DFT results

## AlAs (F-43m) with Si on 6.25% of the As sites (1.4×10²¹ cm⁻³), periodic array of neutral dopants, at the undoped r2SCAN lattice, no spin-orbit coupling
TASK on r2SCAN geometries results
remark: not checked against measurements
number of free holes per dopant: 1

## 2H-WS2 (P63/mmc) with Sb on 2.08% of the S sites (7.7×10²⁰ cm⁻³), bulk layered crystal, periodic array of neutral dopants, at the undoped r2SCAN+rVV10 lattice, no spin-orbit coupling
r2SCAN on r2SCAN+rVV10 geometries results
remark: not checked against measurements
number of free holes per dopant: 1